- Si, Bi-Cl pair (Bi_Si–Cl_i), charge state 0, C1 symmetry, close to Cs: PBEsol at r2SCAN's lattice (remark: may depend on the cell's size and k-points) d(Cl–Si) at the defect 2.128 Å